First-principles data

Compound, Space group, System, Functional, Result
ordered BaSe0.5S0.5, R-3m, N substituting for S (NS), r2SCAN+rVV10 with HSE06 band edges, number of unpaired electrons in the +2 charge state 1; number of unpaired electrons in the +1 charge state 0.00; number of unpaired electrons in the 0 charge state 1; number of unpaired electrons in the -1 charge state 0.00
Cd2Ge2As3P, C2, Co substituting for Ge (CoGe), r2SCAN+rVV10 with HSE06 band edges, number of unpaired electrons in the +1 charge state 0.00; number of unpaired electrons in the 0 charge state 1; number of unpaired electrons in the -1 charge state 4; number of unpaired electrons in the -2 charge state 3